In3Te4 [R-3m, rhombohedral], Au atom occupying an In lattice site (site 2 of 2), site fraction 1/12 / r2SCAN+D3(BJ) (remark: doubtful) / DOS within ~0.4 eV of EF: 0.292 states/eV per atom
CaPdRuGe2 [I-4m2, tetragonal] / BLYP / DOS within ~0.4 eV of EF: 0.424 states/eV per atom
BaIrGa6 [P4/mmm, tetragonal], neutral Ga antisite on the Ir site, 32 atoms per supercell / vdW-DF-C09 / DOS within ~0.4 eV of EF: 0.344 states/eV per atom
Mo3ReS6Te2 [Pmm2, orthorhombic], Cl atom occupying a S lattice site (site 2 of 3), x_Cl = 16.7% / rVV10 / DOS within ~0.4 eV of EF: 0.312 states/eV per atom
L12 PtNi3 [Pm-3m], Sb substituting for Pt, 1 in 8 / r²SCAN / DOS within ~0.4 eV of EF: 1.038 states/eV per atom / spin polarisation in the vicinity of the Fermi level: -68.81 % / total spin magnetic moment of the cell: 20.75 Bohr magnetons / highest spin magnetic moment among all atomic sites: 0.873 Bohr magnetons
Ta2VSi2 [P4/mbm, tetragonal] / LDA / DOS within ~0.4 eV of EF: 0.653 states/eV per atom
PtAu3 [Pmm2, orthorhombic], Zn atom occupying a Pt lattice site, site fraction 1/8 / LDA / DOS within ~0.4 eV of EF: 0.398 states/eV per atom
SrHf3N4 [P63/mmc, hexagonal], O atom occupying a N lattice site (6-fold site), site fraction 1/24 / r2SCAN+rVV10 / DOS within ~0.4 eV of EF: 0.214 states/eV per atom
BaCuZn2 [R-3m, rhombohedral], neutral Cu interstitial, 32 atoms per supercell / HSE06 / DOS within ~0.4 eV of EF: 0.471 states/eV per atom
TaPd6Te [P4/mmm, tetragonal], Cu atom occupying a Pd lattice site (next to 8 Pd and 4 Ta), site fraction 1/24 / PBEsol / DOS within ~0.4 eV of EF: 0.501 states/eV per atom
In3Ag5 [Amm2, orthorhombic] / HSE03 / DOS within ~0.4 eV of EF: 0.260 states/eV per atom / enthalpy of mixing ΔH_mix with respect to pure P63/mmc silver and P63/mmc indium: -54.97 meV atom⁻¹
Al8C3N4 [R-3m, rhombohedral], Ag atom occupying an Al lattice site (next to 3 C), site fraction 1/24 / r²SCAN / DOS within ~0.4 eV of EF: 0.110 states/eV per atom
NbV4B6 [Cmmm, orthorhombic] / optB88-vdW / DOS within ~0.4 eV of EF: 0.361 states/eV per atom
Pt2CuAl6 [Immm, orthorhombic], neutral Al antisite on the Cu site, 36 atoms per supercell / PBEsol (remark: doubtful) / DOS within ~0.4 eV of EF: 0.382 states/eV per atom
Y8Ge5Sn [I-4, tetragonal], Al atom occupying a Ge lattice site (site 1 of 2), x_Al = 20% / r²SCAN / DOS within ~0.4 eV of EF: 0.460 states/eV per atom
Ta2TiSiC4 [P3m1, trigonal] / MS1 / DOS within ~0.4 eV of EF: 0.369 states/eV per atom
Sr3Zn3CdIn2Ga6 [C2, monoclinic] / SOGGA11 / DOS within ~0.4 eV of EF: 0.322 states/eV per atom
V2Nb2C3Si [P3m1, trigonal], Ta atom occupying a vanadium lattice site (site 3 of 4), x_Ta = 25% / r²SCAN / DOS within ~0.4 eV of EF: 0.474 states/eV per atom
TaNi5 [Cmmm, orthorhombic] / PBEsol / DOS within ~0.4 eV of EF: 0.896 states/eV per atom
Mo3Al8 [C2/m, monoclinic], vanadium atom occupying a Mo lattice site (11-fold site), site fraction 1/9 / HSEsol+SOC / DOS within ~0.4 eV of EF: 0.161 states/eV per atom
W2MoReS8 [Imm2, orthorhombic], neutral Mo antisite on the W site, 24 atoms per supercell / r2SCAN+rVV10 / DOS within ~0.4 eV of EF: 0.236 states/eV per atom
HfRhAs [Pnma] / r2SCAN+SOC / DOS within ~0.4 eV of EF: 0.222 states/eV per atom
NbPd9Ag2 [P4/mmm], Au substituting for Pd (site 1 of 4), 1 in 18 / r2SCAN+SOC / DOS within ~0.4 eV of EF: 0.741 states/eV per atom
LaPt4Ni [P-31m, trigonal], neutral Pt-site vacancy (8-fold site), 36 atoms per supercell / r²SCAN / DOS within ~0.4 eV of EF: 0.725 states/eV per atom
LuAgSn [P31m] / HSE06 / DOS within ~0.4 eV of EF: 0.122 states/eV per atom
LaYAuSi3 [Fmmm, orthorhombic], Ca atom occupying a La lattice site, site fraction 1/4 / r²SCAN / DOS within ~0.4 eV of EF: 0.333 states/eV per atom
HfZr2TiN4 [P3m1], neutral N vacancy (next to 2 N, 3 Ti and 3 Zr), 32-atom cell / r2SCAN-L / DOS within ~0.4 eV of EF: 0.357 states/eV per atom
Hf6PdAs2 [P31m, trigonal], Ta atom occupying a Hf lattice site (4-fold site), site fraction 1/18 / PBEsol / DOS within ~0.4 eV of EF: 0.613 states/eV per atom
Nb2FeB2 [P4/mbm, tetragonal] / OFR2 / DOS within ~0.4 eV of EF: 0.454 states/eV per atom / spin polarisation in the vicinity of the Fermi level: 34.22 % / highest spin magnetic moment among all atomic sites: 1.774 Bohr magnetons
NbW3Se6Te2 [P3m1, trigonal], Bi atom occupying a Te lattice site (site 1 of 2), site fraction 1/6 / HSE12s (remark: doubtful: the average over energy may be far from the value at the Fermi level itself, and can even change the other way) / DOS within ~0.4 eV of EF: 0.363 states/eV per atom
PtCu3Al4 [Im-3m, cubic] / HSE12s / DOS within ~0.4 eV of EF: 0.175 states/eV per atom
ZrMo2N3 [P63/mcm, hexagonal], neutral Mo antisite on the Zr site, 36 atoms per supercell / r²SCAN / DOS within ~0.4 eV of EF: 0.427 states/eV per atom